DFT results

Calculations on NbBO4 in I4_1/amd, No. 141 with an optimally tuned hybrid (PBE-based, with a spin-orbit correction) yield a computed optimally tuned hybrid-functional separation between the lowest direct gap and the fundamental gap of 0.03 eV.
Calculations on silicon nitride imide in Cmc2_1, No. 36 with an optimally tuned hybrid (PBE-based) yield a computed optimally tuned hybrid-functional separation between the lowest direct gap and the fundamental gap of 0.18 eV, an optimally tuned αSR of 33.2 % and a spread of the Wannier function used for tuning of 1.21 Å².